ZrTa4C5 in I4/m, neutral C vacancy (next to 4 Ta and 2 Zr), 30-atom cell
functional: PBEsol
near-Fermi-level density of states (DOS, window half-width ≈ 0.4 eV): 0.325 states/eV per atom

Pt$_3$SSe$_5$ in P3m1, no. 156, Cl substituting for S, substitution level 1/4
functional: GFN1-xTB (tight binding)
near-Fermi-level density of states (DOS, window half-width ≈ 0.4 eV): 0.357 states/eV per atom